First-principles data

r2SCAN+D3(BJ)-ATM gives the (0001) surface plane of CaMg₃Cu₃ (P6₃/m) (8.4-Å-thick slab) a surface energy σ of 1.02 J/m².

optB88-vdW gives the (10-10) surface of SrAu2AgZn2 (P-3m1) (15.4 Å film) a surface energy σ of 1.23 J/m².

DFT-HSE06 predicts that the (110) surface plane of Nb₄N₅ (I4/m) (4.8-Å-thick slab) (remark: doubtful: it includes the strain energy of another functional's geometry) has a surface energy σ of 2.37 J/m².

DFT-r2SCAN predicts that the (010) surface plane of Sc₂CuGe₂ (C2/m) (4.0-Å-thick slab) has a surface energy σ of 1.58 J/m².